Computed values

Within r2SCAN molecular dynamics, the silicon recoil atom in Si (Fd-3m) (bonded to 4 Si, 144-atom cell at 0 K, kicked along [-1 -0.52 -0.09], 43° from pointing at a bonded neighbour, on a line that passes 1.2 Å from the Si atom 3.7 Å ahead, one trajectory after a recoil of 35.7 eV) is found to have a PE at 3.62 fs, referenced to the perfect lattice of 2.01 eV, a PE at 5.11 fs, referenced to the perfect lattice of 3.69 eV, a PE at 7.42 fs, referenced to the perfect lattice of 6.14 eV, a PE at 11.48 fs, referenced to the perfect lattice of 6.78 eV, a PE at 16.51 fs, referenced to the perfect lattice of 8.58 eV and a PE at 24.59 fs, referenced to the perfect lattice of 20.85 eV.
The carbon recoil atom in C (Fd-3m) (bonded to 4 C, 184-atom cell at 0 K, kicked along [-1 0.19 0], 47° from pointing at a bonded neighbour, on a line that passes 0.7 Å from the C atom 3.5 Å ahead, one trajectory after a recoil of 35.7 eV) was studied in HSE06 on r2SCAN geometries (remark: not checked against measurements), where its maximum potential energy along the trajectory relative to the perfect crystal equals 29.75 eV.
A recoiling N atom in Si3N4 (β-Si3N4 structure, on a threefold axis, bonded to 3 Si, 182-atom cell at 0 K, kicked about 3° off [11-20], 22° from pointing at a bonded neighbour, on a line that passes 0.2 Å from the N atom 4.8 Å ahead, one trajectory after a recoil of 32.6 eV) was studied in PBEsol on r2SCAN geometries (remark: not checked against measurements), where its maximum potential energy along the trajectory relative to the perfect crystal equals 23.80 eV.
Within PBEsol on r2SCAN geometries, the silicon recoil atom in ordered Si0.5Ge0.5 (F-43m) (bonded to 4 Ge, 144-atom cell at 0 K, kicked along [-1 1 0.2], 43° from pointing at a bonded neighbour, on a line that passes 0.5 Å from the Si atom 3.9 Å ahead, one trajectory after a recoil of 11.9 eV) (remark: not checked against measurements) is found to have a maximum potential energy along the trajectory relative to the perfect crystal of 8.55 eV.